Calculated properties

We ran r²SCAN on Ag2SbGaTe4 [Aem2] (remark: doubtful) and found that its m<sub>e</sub>* is 0.43 m_0.

When Sr<sub>2</sub>Zr<sub>3</sub>O<sub>8</sub> [C2/m] (at 8 GPa) is calculated with HSE, the m<sub>e</sub>* is 1.14 m_0.

When HfSiC<sub>2</sub> [P6<sub>3</sub>mc] is calculated with GGA-PBEsol, the m<sub>e</sub>* is 0.31 m_0.

We ran r2SCAN+rVV10 on C<sub>4</sub>H<sub>8</sub>N<sub>10</sub>O<sub>8</sub> [P-1] (+1.6% biaxial strain in the (010) plane) (remark: doubtful) and found that its m<sub>e</sub>* is 4.24 m_0.